Compound & Symmetry & Case & Method & Remark & Result \\
\hline
Zr2Sn2S7Se & Pm & neutral S vacancy (site 5 of 5), 24-atom cell & HSE06+D3(BJ) & - & calculated widest band gap in the vicinity of the Fermi level 1.075 eV; calculated gap between the highest occupied and lowest unoccupied levels 1.075 eV \\
tetragonal Mg$_2$PtSn & No. 123 & - & PBEsol & - & elastic stiffness constant C$_{33}$ 84.30 GPa; elastic stiffness constant C$_{44}$ 15.82 GPa; ν (Hill average) 0.379; longitudinal sound velocity v$_l$ (polycrystalline) 3.496 km s⁻¹; polycrystalline shear wave velocity 1.542 km s⁻¹; θ$_D$^el 194.1 K \\
cubic Ba$_2$PoMnO$_6$(110) surface & No. 225 & thickness t = 5.8 Å & r2SCAN & not the ground state & ionization potential (IP) 4.7 eV \\
tetragonal Nb$_3$Pd$_2$ & No. 139 & neutral B$_{i}$, supercell size: 25 atoms, chemical potential limit: Pd-rich & PBEsol & - & formation energy E$_f$ 0.6 eV \\
triclinic H$_8$CdC$_4$N$_6$S$_4$ & No. 2 & neutral S$_{C}$ (2-fold site), 46-atom cell, μ$_i$ = μ$_i$(pure element) & LDA & doubtful: it includes the strain energy of another functional's geometry & formation energy E$_f$ 0.0 eV \\
delafossite LaCuO$_2$ & No. 166 & - & PBEsol0 & - & calculated band gap E$_g$ 4.6 eV \\
cubic MgAuSb(110) surface & No. 216 & thickness t = 6.8 Å & HSE06 & doubtful: it includes the strain energy of another functional's geometry & surface energy σ 0.7 J/m^2 \\
Ge7Si4C & Cm & neutral Si-on-Ge antisite (site 5 of 7), 36-atom cell & HSE06 & - & density of states N(E) averaged over approximately E$_F$ ± 0.4 eV 0.036 states/eV per atom \\